{"formula": "Ni4 P2 Zr1", "sg": "P4₂/mnm, tetragonal", "case": "face: (1 0 1)", "xc": "r²SCAN", "surface energy of the most stable (101) termination [J/m2]": 1.97, "work function Φ of the (101) surface (lowest-energy termination) [eV]": 4.61}